At the LDA level, a sheet of lead selenide [Cmcm] (3-layer slab) shows an ionization energy of 4.6 eV.
At the PBEsol level, Ba2CaPbO [P4/mmm] shows a formation energy of -1.4 eV per atom.
At the WC level, rocksalt scandium nitride shows a density of states within about 0.4 eV of the Fermi level of 0.037 states/eV per atom.
According to r2SCAN, a sheet of 3R-MoS2 [R3m] (5 layers) has a calculated smallest direct gap of 1.569 eV.
According to PBE, IrPtSi2(010) surface [Pmc21] (6.1-Å-thick slab) has a surface energy of 1.8 J/m².
At the LDA level, MoN2V(10-10) surface [P-3m1] (4.8-Å-thick slab) shows a work function of 4.9 eV.
According to r²SCAN+SOC, a (010) film of AlIn2N4Sc (with a thickness of about 8 Å, orientation given in the ordered crystal's own axes) has an ionization energy of 5.0 eV.
According to PBE, antifluorite magnesium plumbide(111) surface (4.0-Å-thick slab) has a mean distance to the nearest neighbour of 2.945 Å, a distance between the film's outermost nuclei of 1.647 Å and a shortest distance between two atoms of 2.945 Å.
At the PET-MAD-S 1.6 (machine-learned potential) level, Pb3STe2 [P-3m1] shows a formation energy of -0.6 eV per atom.
According to PBEsol, AgSeTe2 [I4/mmm] (remark: doubtful) has a density of states within about 0.4 eV of the Fermi level of 0.465 states/eV per atom.
According to SevenNet-l3i5+D3(BJ) (machine-learned potential), a neutral vacancy on the Cd sublattice (VCd) (site 2 of 2) in CdS3Zn2 [R3] (24-atom simulation cell, with respect to the elemental phases) has a formation energy of 3.6 eV.
According to PBE+U+D3(BJ), AlCu3In2O6(100) surface [C2/m] (7.0-Å-thick slab) has a surface energy of 2.1 J/m².
According to LDA (VWN), a (010) film of titanium monosilicide (about 13 Å thick, with hafnium in place of the outermost titanium) has a density of states within about 0.2 eV of the Fermi level of 0.627 states/eV per atom.
According to PET-OMat-S (machine-learned potential), Cs3HTe [Pm-3m] has a volume of 42 Å³ per atom.
At the PBE level, CNTi4(100) surface [Cmmm] (14.1-Å-thick slab) shows a surface energy of 2.6 J/m².
At the HSE03 level, the (100) surface of TiWO5 [Pmn21] (3.8 Å film) shows an ionization energy of 7.9 eV.
According to LAK, a sheet of GaInSSe (remark: doubtful) has an ionization energy of 6.2 eV.
At the r2SCAN level, MnP-type platinum silicide(001) surface (6.0-Å-thick slab) shows a surface energy of 1.6 J/m².
According to PET-OMat-S+D3(BJ) (machine-learned potential), BiSbSe3 [R3m] (remark: without LO-TO splitting) has a highest zone-center phonon of 196 cm⁻¹.
At the LDA level, CdMgO4Zn2 [Amm2] shows a calculated smallest direct gap of 0.664 eV.
At the r2SCAN level, the (110) surface of CoAgAl2 [P4/mmm] (8.1 Å film) shows a density of states within about 0.2 eV of the Fermi level of 0.371 states/eV per atom and a largest spin moment on one atom of 1.294 μB.
At the r2SCAN level, the (001) surface of monoclinic CoSb2 [P21/c] (8.6 Å film) shows a density of states within about 0.2 eV of the Fermi level of 0.538 states/eV per atom.
According to AM05, NbWS3Se [P3m1] has a density of states within about 0.4 eV of the Fermi level of 0.376 states/eV per atom.
According to LDA, a neutral Li interstitial (Li_{i}) in lithium hexafluorobismuthate [R-3] (32-atom simulation cell, with respect to the elemental phases) (remark: doubtful: it includes the strain energy of another functional's geometry) has a formation energy of -5.3 eV.